First-principles data

compound; system; method; remark; result
the aqueous equilibrium [TiO(C3H2O4)(OH)2]²⁻ + C3H4O4 ⇌ [Ti(C3H2O4)2(OH)2]²⁻ + H2O; ligand, in any protonation state: malonate; PBE0-D3(BJ)/SMD//B3LYP-D4 with 12 explicit outer waters; not checked against measurements, and ωB97M-V/SMD's mean absolute error on binding constants is 2.5 log units; log10 equilibrium constant (25 °C) 9.7
the aqueous equilibrium [Hf(OH)2(H2O)6]²⁺ + C6H6O3 ⇌ [Hf(C6H5O3)(OH)(H2O)4]²⁺ + 3 H2O; ligand, in any protonation state: maltolate; ωB97M-V/SMD//B3LYP-D4 with 12 explicit outer waters; not checked against measurements, and ωB97M-V/SMD's mean absolute error on binding constants is 2.5 log units; "log10 equilibrium constant (25 °C) 10.4; standard Gibbs energy of reaction (ΔrG°) at 25 °C -59.6 kJ/mol"
the aqueous equilibrium [MoO3(OH)]⁻ + C6H6O3 ⇌ [MoO3(C6H5O3)(H2O)]⁻; ligand, in any protonation state: maltolate; ωB97M-V/SMD//B3LYP-D4 with no outer waters; not checked against measurements, and ωB97M-V/SMD's mean absolute error on binding constants is 9.3 log units; "log10 equilibrium constant (25 °C) -1.6; standard Gibbs energy of reaction (ΔrG°) at 25 °C 9.0 kJ/mol"
the aqueous equilibrium [AsO2(C2H3O2)(OH)]⁻ + C2H4O2 ⇌ [AsO(C2H3O2)2(OH)2]⁻; ligand, in any protonation state: acetate; r2SCAN-D4/SMD//B3LYP-D4 with 12 explicit outer waters; "not checked against measurements, and ωB97M-V/SMD's mean absolute error on binding constants is 2.5 log units; a species may have a lower form"; log10 equilibrium constant (25 °C) -4.7